Simulation summary

Cl-substituted Sc site at the metastable Al₃Sc(111)–N-terminal wurtzite AlN(000-1) coincidence-lattice interface, solute occupying the most compressed Sc site, one per 1.16 nm², surface cells matched 4:13, rotated by 13.9°, AlN strained 3.2% and 3.2% by DFT (r2SCAN) (remark: not checked against measurements; an idealized interface, with no sites tried inside the AlN; the clean interface may be only metastable; the solute relaxes over 1 Å off that site) => solute segregation energy, referenced to a substitutional site in bulk Al₃Sc (negative values favour segregation) -1.69 eV